Calculated properties

HSE06 gives CsZn4P2As (space group No. 123) a mean electron effective mass of 0.22 electron masses.

rev-vdW-DF2 predicts that KCuS (space group Pnma) has a mean electron effective mass of 0.55 electron masses.

HSE06 gives GdTeF (space group No. 129) a mean electron effective mass of 0.34 electron masses.

LDA gives CaMg2NP (space group P4/mmm) a mean electron effective mass of 0.06 electron masses.

HSE06 predicts that LiLuTe2 (space group No. 156) has a mean electron effective mass of 0.54 electron masses.

TASK predicts that Mg3Zn3S4Te2 (space group No. 156) has a mean electron effective mass of 0.28 electron masses.

HSE06 gives Mg2CdZnTe4 (space group No. 121) a mean electron effective mass of 0.15 electron masses.

r2SCAN+D3(BJ) gives ZnCdAl3GaO8 (space group P-1) a mean electron effective mass of 0.31 electron masses.

r2SCAN predicts that NaAgCd4Ga2Se8 (space group No. 6) has a mean electron effective mass of 0.12 electron masses.

r2SCAN gives LiNbO3-type MgSiO3 a mean electron effective mass of 0.44 electron masses.

HSE06 gives CdZn3STe3 (space group No. 160) a mean electron effective mass of 0.13 electron masses.

r2SCAN+rVV10 predicts that Cu4Mg2SiGeS8 (space group No. 6) has a mean electron effective mass of 0.34 electron masses.

PBEsol gives Rb2NaInI2Cl2 (space group No. 10) a mean electron effective mass of 0.61 electron masses.

r2SCAN predicts that Mg3HgSSe3 (space group No. 38) has a mean electron effective mass of 0.18 electron masses.

HSE06 predicts that CaB2ZrS3O3 (space group P1) has a mean electron effective mass of 1.59 electron masses.

optPBE-vdW gives MgZnGe2P4 (space group No. 82) (remark: doubtful) a mean electron effective mass of 0.22 electron masses.

r2SCAN+D3(BJ) gives K2SeO3 (space group No. 164) a mean electron effective mass of 1.28 electron masses.

r2SCAN predicts that Mg5Se2Te3 (space group No. 160) has a mean electron effective mass of 0.23 electron masses.

HSE06 predicts that LiBiF4 (space group I41/amd) has a mean electron effective mass of 1.01 electron masses.

TASK predicts that KInMo2O8 (space group No. 164) (remark: doubtful) has a mean electron effective mass of 3.58 electron masses.

GLLB-SC gives BeZn5Se6 (space group No. 156) a mean electron effective mass of 0.14 electron masses.

PBEsol gives GaAlPSb (space group No. 160) a mean electron effective mass of 0.29 electron masses.

HSE06 gives Cs2PdSe2 (space group No. 71) a mean electron effective mass of 0.89 electron masses.

PBEsol predicts that Zn7Se3Te4 (space group No. 160) has a mean electron effective mass of 0.08 electron masses.

r2SCAN+rVV10 gives HfZrTiSe6 (space group No. 149) a mean electron effective mass of 0.54 electron masses.

EV93 gives AgCuMgSnTe4 (space group No. 82) a mean electron effective mass of 0.08 electron masses.

r2SCAN gives Cs2TeI4Cl2 (space group No. 139) a mean electron effective mass of 0.41 electron masses.

PBEsol+U gives AuCu2VSe4 (space group No. 111) a mean electron effective mass of 1.99 electron masses.

HSE06 gives In2Sc2AlN5 (space group No. 160) a mean electron effective mass of 0.45 electron masses.

optPBE-vdW gives Sr4AsBiO (space group No. 107) a mean electron effective mass of 0.25 electron masses.

vdW-DF3-opt2 predicts that Zn3Sb6SeS2 (space group No. 8) (remark: doubtful) has a mean electron effective mass of 0.25 electron masses.

AM05 predicts that KNaS (space group No. 194) has a mean electron effective mass of 0.29 electron masses.